First-principles data

When In2HfTiSi2 in No. 164 is calculated with SevenNet-0 (machine-learned potential), the elastic stiffness c11 is 127.5 GPa, the elastic stiffness c12 is 144.1 GPa, the elastic stiffness c13 is 70.79 GPa, the elastic stiffness c33 is 184.8 GPa and the elastic stiffness c44 is 17.77 GPa.